Calculated properties

According to r2SCAN, a thin film exposing the (11-20) face of TaWC2 (about 7 Å thick, with Ti for the outermost Ta) has a total magnetic moment per atom of 0.1 Bohr magnetons per atom.